Calculated properties

When Sr_{Ba} in Ba3Mg4Zn4 (space group I-42m) (1 in 9) is calculated with HSE06, the mean density of states in a window of roughly ±0.4 eV centred on E_F is 0.703 states/eV per atom.